Calculated properties

According to ωB97M-V//r2SCAN+rVV10, the reaction O-H* + Ru(dmbd)(CO)3 → O-Ru(CO)3(dmbd·H)* (Ru(dmbd)(CO)3 = tricarbonyl(2,3-dimethylbutadiene)ruthenium) at a full inhibitor layer of (dimethylamino)trimethylsilane (bound by SiMe3(NMe2) + H* → SiC3H9* + C2H7N; 2.8 per nm²), less one molecule per cell, on a-SiO2 with a surface OH coverage of 4.1 per nm² (1.45 nm² cell) (remark: not checked against measurements; one patch of a glass that a learned potential made; the slab has a lower form) has a transition-state energy referenced to the reactants at infinite separation of 1.59 eV, an energy barrier with respect to the adsorbed state of 2.31 eV and an adsorbed-product state energy with respect to the isolated reactants of 0.38 eV.